crystal & system & theory & remark & result \\
\hline
oxidation of Ga(OH)2(H2O)-PH2 (cluster representation of GaP) at its Ga–P bond by the aqueous H2O2/H3O⁺ system & 1 mol dm⁻³ preassociated etchant, 3 further water molecules treated explicitly, oxidation in more than one elementary step & PBE0-D3(BJ)/SMD//B3LYP-D4 & this method missed its lab check; includes the metal's uptake of water; the metal may hold too few waters & Gibbs energy of the third intermediate relative to the separated reactants (with the bond whole and a new group other than water on the metal after the oxidant has split, 25 °C) -361.5 kJ/mol; Gibbs energy of the fourth transition state relative to the separated reactants (2 H transfers, 25 °C) -351.0 kJ/mol; Gibbs energy of the fourth intermediate relative to the separated reactants (with the bond whole and a new group other than water on the metal after the oxidant has split, 25 °C) -356.6 kJ/mol; Gibbs energy of the fifth transition state relative to the separated reactants (Ga-P breaks, 25 °C) -339.9 kJ/mol; Gibbs energy of the product complex relative to the separated reactants (25 °C) -375.2 kJ/mol \\
Si–N bond cleavage by aqueous H2F3⁻ in the silicon nitride cluster model SiF3-NHSiH3 & with 3 extra explicit water molecules and 1 M etchant, via an associative route & LC-ωPBE-D3(BJ)/SMD//B3LYP-D4 & this method missed its lab check & Gibbs energy of the third intermediate relative to the separated reactants (adduct, 25 °C) -60.5 kJ/mol; Gibbs energy of the fourth transition state relative to the separated reactants (H transfer, 25 °C) -47.8 kJ/mol; Gibbs energy of the fourth intermediate relative to the separated reactants (adduct, 25 °C) -49.8 kJ/mol; Gibbs energy of the fifth transition state relative to the separated reactants (Si-N breaks, 25 °C) -17.5 kJ/mol; Gibbs energy of the product complex relative to the separated reactants (25 °C) -57.3 kJ/mol \\
Si–O bond cleavage in SiF3-OAs(OH)2 (a cluster model of As-doped oxide) by OH⁻ in aqueous solution & with 3 extra explicit water molecules and 1 M etchant, via an associative route & LC-ωPBE-D3(BJ)/SMD//B3LYP-D4 & this method missed its lab check & Gibbs energy of the third intermediate relative to the separated reactants (adduct, 25 °C) -36.1 kJ/mol; Gibbs energy of the fourth intermediate relative to the separated reactants (adduct, 25 °C) -12.7 kJ/mol; Gibbs energy of the product complex relative to the separated reactants (25 °C) -67.3 kJ/mol \\
NH3-assisted hydrolysis of the Si–N bond in the silicon nitride cluster model Si(NHSiH3)2(OH)-NHSiH3 in aqueous solution & with 3 extra explicit water molecules and 1 M etchant, via an associative route & ωB97M-V/SMD//B3LYP-D4 & this method missed its lab check & Gibbs energy of the third intermediate relative to the separated reactants (adduct, 25 °C) 37.8 kJ/mol; Gibbs energy of the product complex relative to the separated reactants (25 °C) -10.2 kJ/mol \\
the aqueous cleavage of the Sb-O bond of Sb(OH)2-OSb(OH)2 (a cluster model of the native oxide of a III-V compound of Sb) by F⁻ & 3 further explicit waters, etchant at 1 mol/L, associative path & ωB97M-V/C-PCM//B3LYP-D4 & this method missed its lab check & Gibbs energy of the third intermediate relative to the separated reactants (adduct, 25 °C) 39.6 kJ/mol; Gibbs energy of the product complex relative to the separated reactants (25 °C) 12.4 kJ/mol \\
cleavage of the Si–N bond of the silicon nitride cluster model SiF3-N(SiH3)2 by HF in aqueous solution & with 3 extra explicit water molecules and 1 M etchant, via an associative route & ωB97M-V/SMD//B3LYP-D4 & this method missed its lab check & Gibbs energy of the third intermediate relative to the separated reactants (adduct, 25 °C) -34.6 kJ/mol; Gibbs energy of the fourth transition state relative to the separated reactants (Si-N breaks, 25 °C) -18.5 kJ/mol; Gibbs energy of the product complex relative to the separated reactants (25 °C) -39.6 kJ/mol \\
H3PO4-assisted hydrolysis of the Si–N bond in the silicon nitride cluster model Si(NH2)F2-NH2 in aqueous solution & with 3 extra explicit water molecules and 1 M etchant, via an associative route & ωB97M-V/SMD//B3LYP-D4 & this method missed its lab check & Gibbs energy of the third intermediate relative to the separated reactants (adduct, 25 °C) -79.2 kJ/mol; Gibbs energy of the fourth intermediate relative to the separated reactants (adduct, 25 °C) -92.0 kJ/mol; Gibbs energy of the fifth transition state relative to the separated reactants (Si-O breaks, 25 °C) -35.8 kJ/mol; Gibbs energy of the fifth intermediate relative to the separated reactants (adduct, 25 °C) -52.1 kJ/mol; Gibbs energy of the sixth transition state relative to the separated reactants (Si-O forms and H transfer, 25 °C) -34.1 kJ/mol; Gibbs energy of the sixth intermediate relative to the separated reactants (adduct, 25 °C) -83.3 kJ/mol \\
cleavage of the Si–N bond of the silicon nitride cluster model Si(NH2)2F-NHSiH3 by H3PO4 in aqueous solution & 1 further explicit water, etchant at 1 mol/L, associative path & LC-ωPBE-D3(BJ)/SMD//B3LYP-D4 & this method missed its lab check & Gibbs energy of the third intermediate relative to the separated reactants (adduct, 25 °C) -75.2 kJ/mol; Gibbs energy of the fourth intermediate relative to the separated reactants (adduct, 25 °C) -84.5 kJ/mol; Gibbs energy of the fifth intermediate relative to the separated reactants (adduct, 25 °C) -107.3 kJ/mol; Gibbs energy of the sixth transition state relative to the separated reactants (Si-N breaks, 25 °C) -74.2 kJ/mol; Gibbs energy of the product complex relative to the separated reactants (25 °C) -101.9 kJ/mol \\